DFT results

hexagonal molybdenum nickel phosphide (MoNiP2) in P63/mmc by r²SCAN -> G-modulus 117 GPa, Young's modulus of elasticity 293 GPa
orthorhombic calcium lanthanum cobalt carbide (CaLa3Co3C3) in Amm2 by r²SCAN -> G-modulus 33 GPa, Young's modulus of elasticity 86 GPa
cubic Nd-Zn-Ga compound Nd4ZnGa3 in Im-3m by r²SCAN -> G-modulus 34.7 GPa, Young's modulus of elasticity 87.9 GPa
cubic monocalcium aluminate in Fd-3m by r²SCAN -> G-modulus 51 GPa, Young's modulus of elasticity 140 GPa